cubic ordered Sn0.375Si0.125Ge0.5 (space group P-43m) was studied in PET-MAD-S 1.6 (machine-learned potential), where its mean atomic volume equals 27 Å^3/atom.
Within DFT-PBE, the (10-10) facet of hexagonal cadmium selenide (d_slab = 11.2 Å) is found to have a theoretical smallest direct gap of 1.186 eV. In the lab, bulk CdSe (P63mc) shows a band gap of 1.74 eV (300 K).
The (0 1 0) facet of monoclinic GaAlS3 (space group Cm) (d_slab = 5.4 Å) was studied in PBE+D3(BJ), where its EA equals 4.0 eV.
A neutral Bi vacancy (site 1 of 2) in MgBi2TiO6 (space group R3) (30-atom cell) was studied in revPBE (remark: doubtful: the moment doesn't fit the electron count, so bands are partly filled on this k-mesh), where its theoretical largest energy gap near the Fermi level equals 2.327 eV and its theoretical E_LUMO − E_HOMO equals 0.000 eV.
monoclinic BiSbAs2SeTe5 (space group Cm) was studied in PBE+D3(BJ), where its formation energy from the elements equals -0.1 eV/atom.
Within DFT-PBE, the (1 0 0) facet of orthorhombic ordered Zr0.5Ti0.5Sn (space group Pmn2_1) (d_slab = 8.5 Å) is found to have a near-Fermi-level density of states (DOS, window half-width ≈ 0.2 eV) of 0.844 states/eV per atom.
Within DFT-r2SCAN, CoPt2NiSi4 (space group Pm) is found to have a near-Fermi-level density of states (DOS, window half-width ≈ 0.4 eV) of 0.263 states/eV per atom.
A (110) film of Mn2PdNi (about 8 Å thick (on the ordered crystal's own axes), with V for the outermost Mn) was studied in DFT-PBE, where its near-Fermi-level density of states (DOS, window half-width ≈ 0.2 eV) equals 1.107 states/eV per atom, its spin polarization around the Fermi energy equals 47.78 % and its maximum local spin moment equals 3.585 Bohr magnetons.
The (1 1 0) facet of cubic cesium sodium indium chloride (space group Fm-3m) (d_slab = 11.1 Å) was studied in DFT-r2SCAN, where its surface formation energy equals 0.2 J/m2.
Within DFT-PBE, the (0 1 0) facet of monoclinic Li2ScBiS4 (space group C2/m) (d_slab = 3.8 Å) is found to have a ⟨dNN⟩ of 2.407 Å, a height difference between the highest and lowest nuclei in the film of 2.390 Å and a minimum atomic pair distance r_min of 2.379 Å.
The (0 0 1) facet of orthorhombic Zn2Al3 (space group Immm) (d_slab = 7.1 Å) was studied in optB88-vdW, where its near-Fermi-level density of states (DOS, window half-width ≈ 0.2 eV) equals 0.486 states/eV per atom.
Within DFT-r2SCAN, tetragonal Sr2ZrSnO6 (space group P4/mbm) is found to have a mean atomic volume of 14 Å^3/atom.
Within DFT-PBE, neutral O in an interstitial position (O_i) in cubic MgCu2 (space group Fd-3m) (24 atoms/cell) is found to have a near-Fermi-level density of states (DOS, window half-width ≈ 0.4 eV) of 0.328 states/eV per atom.
rhombohedral YIn2AlO6 (space group R3) was studied in DFT-r2SCAN, where its theoretical density equals 6.085 g/cm^3, its ⟨dNN⟩ equals 2.008 Å, its lattice constant a equals 5.387 Å, its lattice constant c equals 14.38 Å, its mean nearest-neighbour (NN) distance of yttrium for a coordination number of 6 equals 2.275 Å and its mean nearest-neighbour (NN) distance of indium for a coordination number of 6 equals 2.206 Å.
The (0001) surface of LiHg3 (space group P63/mmc) (4.8 Å film) was studied in DFT-r2SCAN (remark: doubtful), where its near-Fermi-level density of states (DOS, window half-width ≈ 0.2 eV) equals 0.506 states/eV per atom.
Neutral Li in an interstitial position (Li_i) in 2H-tin disulfide (S-rich environment, 27 atoms per supercell) was studied in r²SCAN+rVV10 (remark: doubtful: it includes the strain energy of another functional's geometry), where its formation enthalpy equals -1.6 eV.